Calculated properties

crystal & symmetry & theory & ω_p [eV] & rms electron group velocity at E_F [×10⁵ m/s] & product of resistivity and mean free path [×10⁻¹⁶ Ω m²] & ħω_p,min [eV] & max. plasma freq. [eV] & best-axis ρλ [×10⁻¹⁶ Ω m²] \\
\hline
TiZn₇ & R-3m, no. 166 & r²SCAN & 4.11 & 4.77 & 15.5 & 3.41 & 4.42 & 13.6 \\
MnPd₇Sb₂Te₂ & I4/mmm, no. 139 & r²SCAN & 4.37 & 6.21 & 17.3 & 2.70 & 5.00 & 13.5 \\
HfZrPt & Pnma, no. 62 & r²SCAN & 2.03 & 2.22 & 30.5 & 1.56 & 2.58 & 21.2 \\
Sc₆AuP₂Se₃ & C2/m, no. 12 & r²SCAN & 2.53 & 3.09 & 25.8 & 2.00 & 2.93 & 20.6 \\
Ir₂NbGa & P4/mmm, no. 123 & r²SCAN & 6.64 & 7.94 & 9.26 & 6.38 & 6.77 & 8.58 \\
La₂SbS₅ & Pbam, no. 55 & r²SCAN & 1.89 & 3.90 & 59.0 & 1.23 & 2.63 & 28.7 \\
Sc₂MgIn & Pmmm, no. 47 & r²SCAN & 3.65 & 4.00 & 16.4 & 2.83 & 4.19 & 12.8 \\
La₅Ni₂Au & I4/mcm, no. 140 & r²SCAN & 2.37 & 2.58 & 25.5 & 2.33 & 2.44 & 25.4 \\